Simulation summary

Calculations on a short-circuited metal-ferroelectric-metal capacitor of P4mm KNbO₃(001) with SrO-terminated SrMoO₃(001) as the metal (17 cation planes thick, ending in NbO2, cubic perovskite SrMoO3 strained to fit the film, started as one domain, polarity named as it started) with PBEsol on r2SCAN+rVV10 geometries (remark: not checked against measurements; the film split into two opposed domains, so its polarization and field are only means; sensitive to the k-mesh; carriers spilled into the film in r2SCAN+rVV10, so barriers and fields reflect a pinned band edge, not the interface; rough, as the potential in the film isn't linear) yield an electric field in the film perpendicular to the interfaces (positive in the polarisation direction) of 0.0 MV/cm. Calculations on a short-circuited Mo(110)/wurtzite Al₀.₆₇Sc₀.₃₃N(0001)/Mo(110) capacitor (8 cation planes thick, ordered alloy with zigzag chains of the rarer cation, bcc Mo strained to fit the film, single domain, with 1/3 O added for each outermost cation at its top interface, polarized toward the top interface) with r2SCAN+rVV10 (remark: not checked against measurements; an interface reacted) yield an electric field in the film perpendicular to the interfaces (positive in the polarisation direction) of 1.6 MV/cm. With LDA on r2SCAN+rVV10 geometries, we obtain for a metal–ferroelectric–metal stack (Pca2_1 Hf₀.₅Zr₀.₅O₂ (001) film, TaC (001) electrodes, short-circuited) (8-cation-layer ordered-alloy film, NaCl-type TaC coherently strained to it, single domain, atomically abrupt interfaces, cubic fluorite as the polarization reference) (remark: not checked against measurements; the electrode is strained by up to 5.3%) an electric field in the film perpendicular to the interfaces (positive in the polarisation direction) of -8.0 MV/cm. Calculations on a shorted metal-ferroelectric-metal structure of Pca2_1 Hf₀.₅Zr₀.₅O₂(001) with Mo(110) as top and bottom electrodes (tFE = 8 cation layers, cation-ordered, Mo (bcc) strained to the FE, abrupt interfaces, single domain, P referenced to Fm-3m fluorite) with LDA on r2SCAN+rVV10 geometries (remark: not checked against measurements) yield an electric field in the film perpendicular to the interfaces (positive in the polarisation direction) of -0.4 MV/cm. Calculations on a capacitor at V = 0 (film: wurtzite Al₀.₇₅Y₀.₂₅N (0001), both electrodes: ZrN (111) with Zr termination) (8 cation layers thick, ordered alloy with minority cations in zigzag chains, rock-salt ZrN strained to match the film, abrupt interfaces, single domain) with r2SCAN+rVV10 (remark: not checked against measurements; carriers spilled into the film in r2SCAN+rVV10, so barriers and fields reflect a pinned band edge, not the interface) yield an electric field in the film perpendicular to the interfaces (positive in the polarisation direction) of 9.9 MV/cm. Calculations on a ferroelectric Pca2_1 Hf₀.₅Zr₀.₅O₂(001) film sandwiched between Ti-terminated TiN(111) electrodes under short-circuit conditions (N = 8 cation planes, ordered alloy, strained rock-salt TiN fitted to the film, atomically sharp single-domain model, polarization referenced to cubic fluorite, Ta replacing the electrode metal in the plane touching the top interface, polarization directed away from the top interface) with r2SCAN+rVV10 (remark: not checked against measurements; the film became distorted at an interface) yield an electric field in the film perpendicular to the interfaces (positive in the polarisation direction) of -3.4 MV/cm. With RPBE on r2SCAN+rVV10 geometries, we obtain for a short-circuited asymmetric capacitor of tetragonal BaTiO₃ (001) (P4mm) on SrRuO₃(001) with SrO termination, topped by Ag(001) (17-cation-plane film with TiO₂ terminations, cubic-perovskite SrRuO₃ and fcc Ag matched to the film in-plane lattice, sharp interfaces, single domain, P pointing toward the bottom interface) (remark: not checked against measurements; sensitive to spin; carriers spilled into the film in r2SCAN+rVV10, so barriers and fields reflect a pinned band edge, not the interface) an electric field in the film perpendicular to the interfaces (positive in the polarisation direction) of 0.3 MV/cm. With r2SCAN+rVV10, we obtain for a ferroelectric Pca2_1 HfO₂(001) film sandwiched between C-terminated TiC(111) electrodes under short-circuit conditions (8 cation planes thick, rock-salt TiC strained to fit the film, single domain, polarization counted from cubic fluorite) (remark: not checked against measurements; an electrode reconstructed; an interface reacted) an electric field in the film perpendicular to the interfaces (positive in the polarisation direction) of 6.8 MV/cm. With TASK on r2SCAN+rVV10 geometries, we obtain for a shorted capacitor of wurtzite Al0.67Sc0.33N (0001) between Pt(111) electrodes (8 cation planes thick, ordered alloy with zigzag chains of the rarer cation, fcc Pt strained to fit the film, abrupt single-domain model, with Hf in place of all the outermost cations at its top interface, polarized toward the top interface) (remark: not checked against measurements) an electric field in the film perpendicular to the interfaces (positive in the polarisation direction) of -3.9 MV/cm. With RPBE on r2SCAN+rVV10 geometries, we obtain for a shorted MIM structure with TiC(001) plates and a (001)-oriented P4mm PbZr₀.₅Ti₀.₅O₃ insulator (16 cation planes thick, ending in (Zr,Ti)O2 below and PbO above, ordered alloy, rock-salt TiC strained to fit the film, abrupt single-domain model, polarized away from the top interface) (remark: not checked against measurements; the electrode is strained by up to 7.7%; carriers spilled into the film in r2SCAN+rVV10, so barriers and fields reflect a pinned band edge, not the interface) an electric field in the film perpendicular to the interfaces (positive in the polarisation direction) of -4.7 MV/cm. With PBEsol on r2SCAN+rVV10 geometries, we obtain for a shorted metal-ferroelectric-metal structure of Pca2_1 Hf₀.₅Zr₀.₅O₂(001) with Ag(111) as top and bottom electrodes (thickness = 8 cation planes, ordered alloy configuration, misfit strain applied to the fcc Ag electrodes, abrupt interfaces and a single domain assumed, polarization w.r.t. nonpolar cubic fluorite) (remark: not checked against measurements) an electric field in the film perpendicular to the interfaces (positive in the polarisation direction) of 2.9 MV/cm. With PBEsol on r2SCAN+rVV10 geometries, we obtain for a capacitor at V = 0 (film: wurtzite Ga₀.₆₇Sc₀.₃₃N (0001), both electrodes: TaC (111) with C termination) (8 cation layers thick, ordered alloy with minority cations in zigzag chains, rock-salt TaC strained to match the film, abrupt interfaces, single domain) (remark: not checked against measurements) an electric field in the film perpendicular to the interfaces (positive in the polarisation direction) of 1.6 MV/cm. Calculations on an MFM capacitor at 0 V (ferroelectric: Pca21 Hf₀.₅Zr₀.₅O₂ (111), both electrodes: Pt (111)) (6 cation planes thick, ordered alloy, fcc Pt strained to fit the film, abrupt single-domain model, polarization counted from cubic fluorite, with Si in place of all the outermost cations at its top interface, polarized toward the top interface) with r2SCAN+rVV10 (remark: not checked against measurements; an electrode reconstructed; rough, as the potential in the film isn't linear) yield an electric field in the film perpendicular to the interfaces (positive in the polarisation direction) of -2.6 MV/cm. With TASK on r2SCAN+rVV10 geometries, we obtain for a tetragonal PbZr₀.₅Ti₀.₅O₃(001) thin film (space group P4mm) with iridium (001) top and bottom electrodes shorted together (17 cation planes thick, ending in PbO, ordered alloy, fcc Ir strained to fit the film, abrupt single-domain model) (remark: not checked against measurements) an electric field in the film perpendicular to the interfaces (positive in the polarisation direction) of 0.2 MV/cm. Calculations on a short-circuited CoSi₂(001)/Hf₀.₅Zr₀.₅O₂(001)/CoSi₂(001) capacitor with a ferroelectric Pca2_1 film and Si-terminated electrodes (8 cation planes thick, ordered alloy, fluorite-type CoSi2 strained to fit the film, abrupt single-domain model, polarization counted from cubic fluorite, with 1/2 O added and 1/2 H added for each outermost cation at its top interface, polarized toward the top interface) with RPBE on r2SCAN+rVV10 geometries (remark: not checked against measurements; the electrode is strained by up to 5.1%; an electrode reconstructed) yield an electric field in the film perpendicular to the interfaces (positive in the polarisation direction) of -5.1 MV/cm.